Computed values

Q: What does r2SCAN give for MgTi3Ru4 [R-3m, rhombohedral]?
A: The E_form is -0.63 eV/atom.

Task: estimate the MACE-MPA-0 (machine-learned potential) result for ScAsRu2O6 [C2/m].
Answer: E_form -1.19 eV/atom

Task: estimate the r2SCAN result for CaScAu2Ge2 [P-3m1].
Answer: E_form -0.74 eV/atom

Task: estimate the SCAN result for Sc5P4Se [Immm, orthorhombic] (remark: doubtful: it includes the strain energy of another functional's geometry).
Answer: E_form -1.76 eV/atom

Q: What does r2SCAN+D3(BJ) give for C8H10BrNO [P-1, triclinic]?
A: The E_form is -0.28 eV/atom.

Task: estimate the RPA@r2SCAN result for HgAsP [P3m1, trigonal] (remark: doubtful: it includes the strain energy of another functional's geometry).
Answer: E_form 0.07 eV/atom

Q: What does PET-OMat-S (machine-learned potential) give for Ga3Al2P4Sb [Cm, monoclinic]?
A: The E_form is -0.40 eV/atom.

Task: estimate the PBEsol result for BeCdHgTe3 [P3m1, trigonal].
Answer: E_form -0.21 eV/atom

Task: estimate the rVV10 result for C9H6FNO3S [P-1, triclinic].
Answer: E_form -0.30 eV/atom

Q: What does r2SCAN-L give for Pt2VS6 [C2/m] (remark: doubtful: it includes the strain energy of another functional's geometry)?
A: The E_form is -0.56 eV/atom.

Q: What does r2SCAN+rVV10 give for Pb3Zn2S5 [I4/mmm, tetragonal]?
A: The E_form is -0.64 eV/atom.

Task: estimate the r2SCAN result for MgZnSeTe [Cc, monoclinic].
Answer: E_form -0.96 eV/atom